First-principles data

monoclinic ZrO2 (P21/c), C on O's site next to Hf on Zr's site, charge +3, spin 1/2, on the O site with 3 Zr at a mean 2.09 Å, about C1 symmetry, nucleus: Zr with 6 O at 2.06 to 2.21 Å and 1 C at 2.33 Å, 2.33 Å from the atom with the most spin by r²SCAN on HSE06 geometries (remark: the isotropic part lacks core polarization; in a test radical the isotropic part was over 25% off the all-electron value) => anisotropic component (A∥ − A_iso)/2 of the ⁹¹Zr hyperfine tensor -11.5 MHz
amorphous In-Ga-Zn oxide (In:Ga:Zn = 2:1:3), Zn atom (bonded to 4 O; 3.45 Å from the defect) at interstitial H (charge +1; as a hydroxyl; nearest metals Zn at 2.5 Å, Zn at 2.5 Å, Zn at 2.6 Å, In at 2.7 Å and In at 3.2 Å) by r²SCAN (remark: such values missed their lab check; a learned potential made the glass; includes a lasting rearrangement of the glass) => QCC C_Q for Zn-67 50.9 MHz, EFG asymmetry parameter η 0.78
boron-assisted abstraction MoOCl₄* + B* → MoOCl₃* + BCl* on Mo(321) precovered with 16.2 B per nm², periodic surface cell of 1.11 square nanometres by harmonic transition-state theory on optB88-vdW//rev-vdW-DF2 (remark: the same calculation in rev-vdW-DF2 missed its lab check on clean surfaces' barriers; it may split as it lands; the surface itself rearranges; the search may have missed a lower arrangement of the layer; may be too fast, as any rise to the separated fragments isn't counted) => log10 k_fwd (s⁻¹ per site, unit coverages) at 200 °C -1.9, log10 k_fwd (s⁻¹ per site, unit coverages) at 300 °C 0.7, log10 k_fwd (s⁻¹ per site, unit coverages) at 400 °C 2.5
amorphous In₃GaZn₂O₈ with an amorphous Al₂O₃ overlayer, Ga atom (bonded to 4 O at 1.89 to 2.01 Å and 1 F at 1.95 Å; bonded to the added F; 1.1 Å into the amorphous In3GaZn2O8 from the interface) at an O vacancy with added 2 F (charge 0; 0.7 Å into the amorphous In3GaZn2O8 from the interface) in a stack by PBEsol ΔSCF on HSE06 geometries (remark: atoms' shifts narrowly missed their lab check; one small model of the interface) => Ga 2p core-level shift (CLS) referenced to the same atom in the defect-free cell 0.28 eV, initial-state term of ΔEB(Ga 2p) relative to the same atom in the defect-free model 0.23 eV, final-state (screening) contribution to the Ga 2p binding energy shift relative to the same atom in the defect-free structure 0.05 eV
HfO₂ (hafnium oxide) (Pca2₁), complex of a substitutional yttrium impurity at the hafnium site and a substitutional lanthanum impurity at the hafnium site (Y(Hf)–La(Hf)), charge -1, spin 1/2, about C1 symmetry, nucleus: O with 1 O at 2.12 Å, 3 Hf at 2.18 to 2.23 Å and 1 Y at 2.40 Å, 2.12 Å from the atom with the most spin by r²SCAN on HSE06 geometries (remark: this charge is never the stable one; the electron may be partly the host's own) => CQ(¹⁷O) -5.26 MHz, net unpaired spin inside the atomic Voronoi polyhedron 0.343 electrons
wurtzite gallium nitride (P6_3mc), Tc substituting for Ga, charge +1, spin 1/2, about Cs symmetry, nucleus: Ga with 4 N at 1.94 to 1.98 Å, 3.26 Å from the atom with the most spin by DD-PBE0 on HSE06 geometries (remark: the isotropic part lacks core polarization) => gallium-69 contact hyperfine constant 49.1 MHz, axial hyperfine coupling constant b of ⁶⁹Ga (with A∥ = a + 2b) 4.52 MHz
tetragonal HfO₂ in P42/nmc with Mg at 3.12% of the cation sites, compensating O vacancies at 1.56% and non-compensating O vacancies at 1.56% of the O sites, no applied stress, one SQS realization with cell contents Hf₃₁MgO₆₂ by r²SCAN+rVV10 (remark: not checked against measurements; the tetragonal cell is distorted, and is tetragonal only on average) => calculated bandgap energy (counting any defect levels) 1.80 eV
ScAl intermetallic (Pm3̄m), free-standing 0.72 nm thick (110) film, 3-layer slab at 300 K, current in the [11̄0] direction by RPBE on rescaled r²SCAN geometries (remark: not checked against measurements) => Sharvin conductance per unit width with EF shifted by -0.2 eV 5.59 G₀/nm, Sharvin conductance per unit width with EF shifted by -0.1 eV 5.83 G₀/nm, Sharvin conductance per unit width with EF shifted by +0.1 eV 5.12 G₀/nm, Sharvin conductance per unit width with EF shifted by +0.2 eV 5.16 G₀/nm
a-InGaZnO₄ (cooling rate 270 K/ps), O atom (neighbours Zn at 1.90 Å (which has 4 O), Zn at 1.95 Å (4 O), In at 2.09 Å (5 O), Zn at 2.09 Å (5 O); 3.29 Å from the defect) at an O vacancy (charge 0; the missing O was bonded to 1 In, 1 Ga and 1 Zn; nearest metals Ga at 1.6 Å, In at 2.4 Å, Zn at 2.5 Å, Zn at 2.8 Å and In at 3.0 Å), 1 eV smearing, energy calibration from the experimental ZnO peak position by r²SCAN with half a core hole (remark: not checked against measurements; a learned potential made the glass; it may ionize in a larger cell) => cross section at the 1st of 4 maxima in the O K-edge NEXAFS spectrum 0.78 Mb, σ_abs at O K-edge peak 2 of 4 0.80 Mb, O K-edge absorption cross section at the 3rd of 4 peaks 1.12 Mb, oxygen K-edge X-ray absorption cross section at peak 4 of 4 0.59 Mb
α-cristobalite SiO₂(101) surface with 2.4 OSi(CH3)3 and 2.4 OH groups per nm², surface O atom (bonded to H and Si, and to Ta of the adsorbate; 3.4 Å below the adsorbate-free surface's top heavy atom) beside intact adsorbed TaF5, surface coverage 0.61 nm⁻² by PBEsol ΔSCF on r²SCAN+rVV10 geometries (remark: its lab check passed, but had no case like this; one of several forms of this termination) => BE(O 1s) relative to E_vac of the surface prior to adsorption (single-line experimental calibration) 539.13 eV, ΔBE(O 1s) vs. the substrate peak 1.91 eV
gas-phase protolysis Ti(N(CH3)2)4 + (CH3)3CNH2 → Ti((CH3)3CNH)(N(CH3)2)3 + HN(CH3)2 by transition-state theory with Eckart tunneling on PW6B95-D3(BJ)//ωB97X-D3(BJ) (remark: the same calculation in ωB97M-V missed its lab check on rates) => base-10 logarithm of the limiting high-pressure rate constant k∞ in cm³ molecule⁻¹ s⁻¹ at 100 °C -23.9, base-10 logarithm of the limiting high-pressure rate constant k∞ in cm³ molecule⁻¹ s⁻¹ at 200 °C -22.3, base-10 logarithm of the limiting high-pressure rate constant k∞ in cm³ molecule⁻¹ s⁻¹ at 300 °C -21.2, base-10 logarithm of the limiting high-pressure rate constant k∞ in cm³ molecule⁻¹ s⁻¹ at 400 °C -20.4
intermediate of the gas-phase ligand exchange Cu(hfac)(vtms) + BH3 → CuH(vtms) + BH2OC(CF3)(CHC(CF3)(O)), singlet, with both the old and the new bonds; hfac: hexafluoroacetylacetonate, vtms: vinyltrimethylsilane, SiC5H12 by ωB97X-D3(BJ) => entropy relative to the separated reactants at 298 K and 1 bar -159.7 J/(mol K), internuclear distance R(Cu–B) of the additional bond between the two reactant fragments 2.16 Å, Mayer bond order of the additional Cu–B bond between the two reactants 0.37, internuclear distance R(Cu–H) of the additional bond between the two reactant fragments 1.88 Å, Mayer bond order of the additional Cu–H bond between the two reactants 0.22, net Hirshfeld charge on the first reactant moiety 0.30 e
H₂S/zb-ZnS(110) (one molecule per top-layer Zn, 1/3 dissociated into SH and H), gain peak (mostly the less bonded S-H stretch of hydrogen-bonded SH2 bonded to Zn; the higher in wavenumber of 2 such) in the infrared difference spectrum (after less before, reacting groups only, field normal to the surface, 20 cm-1 line width) of the step S-H* + SiMe3(NMe2) → S-SiMe3* + HNMe2, slab model with a cell area of 1.2 nm² by r²SCAN+rVV10 (remark: not checked against measurements; the product may have lower forms) => increase in infrared intensity per cell (equivalent single line of the same height) 6.3 km/mol
clean Si(001)-(2×1) under +3.0% biaxial strain, neutral Ge atom on Si's site, 2.51 nm² simulation cell by RPBE//r²SCAN+rVV10 (remark: r2SCAN+rVV10 missed its lab check) => E_seg, 9th → 2nd layer (negative if favorable) 0.00 eV
InN (indium nitride) (P6₃mc), cleavage on the (10-10) plane, wurtzite phase, interplanar distance 2.05 Å at the cut, each surface terminated by In and N by r²SCAN => traction at a rigid opening displacement of 1.4 Å 11.3 GPa, traction at a rigid opening displacement of 1.9 Å 5.71 GPa, traction at a rigid opening displacement of 2.6 Å 2.10 GPa, traction at a rigid opening displacement of 3.6 Å 0.54 GPa
the reaction Al(N(CH3)2)3* → Al(N(CH3)2)2* + N(CH3)2* on Al-terminated Ni2Al3(10-11) by optB88-vdW//rev-vdW-DF2 (remark: this method puts whole depositions too far uphill) => ΔrE for separately adsorbed species -0.15 eV
LuAlSi (lutetium aluminum silicide) (Cmcm), single-crystalline, (100) top surface, I ∥ [001], specularity parameter p = 0 at all surfaces by r²SCAN + a Boltzmann size-effect model (remark: not checked against measurements; its bulk resistivity comes from a calculation that missed its lab check) => electrical resistivity as a 5 nm thin film at 295 K 41.7 μΩ-cm, electrical resistivity as a 10 nm thin film at 295 K 28.2 μΩ-cm, electrical resistivity as a 20 nm thin film at 295 K 20.7 μΩ-cm
second transition state in the aqueous cleavage of the Zn-O bond of Zn(OH)(H2O)2-OSn(OH)3 (a cluster model of an oxide of In, Ga, Zn or Sn, such as IGZO or ITO) by HF, 3 further explicit waters, etchant at 1 mol/L, a path on which the metal first binds the new group; at this point: Zn-O breaks by ωB97M-V/SMD//B3LYP-D4 => bond order (Wiberg) of the Zn–O linkage to the departing fragment 0.04
pristine Co(0001), C atom (bonded to O and W; one of 3 alike) of intact adsorbed W(CO)6, surface coverage 1.19 nm⁻² by r²SCAN+rVV10 (remark: at best metastable, as a reacted form is lower) => length of the C–O bond 1.14 Å, length of the C–W bond 2.01 Å, vertical distance above the highest heavy atom of the adsorbate-free surface 3.6 Å
diamond(111), with one H on each top C atom, ordered monolayer of the alkene C12H7F17 (C-H* + R-CH=CH2 → C-CH2CH2R*, R = 1H,1H,2H,2H-perfluorodecyl), 3.04 molecules per nm², 1 per cell by optB88-vdW on rev-vdW-DF2 geometries (remark: this kind of calculation missed its lab check; such changes were mostly too negative) => ΔWF upon coating (vacuum-level offset, band bending not included) 0.55 eV
second transition state of Si-O bond rupture in the wet etching of SiO₂ by aqueous OH⁻ (cluster model SiF₃-OSiH₃), 4 further explicit waters, etchant at 1 mol/L, associative path; at this point: Si-O forms by B3LYP-D4/C-PCM => Si-O bond distance (bond to the leaving group) 1.679 Å, magnitude of the imaginary frequency ν‡ 46 cm⁻¹, r(Si–O, forming) 2.505 Å, attack angle relative to the bond to the leaving group 176 degrees
Ga₂O₃ with an amorphous structure, Ga atom (bonded to 4 O at 1.84 to 1.89 Å) (the higher in coupling of 2 such), defect-free quenched configuration #7 by r²SCAN (remark: such values missed their lab check; a learned potential made the glass) => ⁷¹Ga quadrupolar coupling constant C_Q 19.7 MHz, EFG asymmetry parameter η 0.83
BiSbTe₃ (P2/m), interstitial chromium (Crᵢ), ordered phase of the alloy by DD-RSH-CAM (remark: an unsure finite-size correction; a lower state may be missing; a charge may not be stable; this method missed its lab check on levels) => ZPL energy for hole capture by the +1 charge state 0.28 eV, structural relaxation energy after a defect of charge +1 captures a hole 0.18 eV, mean phonon energy of the q → q + 1 hole-capture transition with q = +1 12 meV, lower bound on the Huang–Rhys factor S for hole capture in charge state +1 14.9, classical barrier height Eb for nonradiative h⁺ capture at q = +1 0.01 eV
vacuum-separated ZrO₂ (1̄11) slab containing 6 cation layers and constructed from the monoclinic structure (space group P21/c), bare slab, 1 Zn_Zr + 1 V_O per 44 Å² cell, Zn in the middle layers by LDA on r²SCAN+rVV10 geometries (remark: not checked against measurements) => solution energy, taking up wurtzite ZnO and giving off monoclinic ZrO₂ 2.332 eV per Zn, vacuum-level step change abs(ΔE_vac(doped) − ΔE_vac(undoped)) 0.37 eV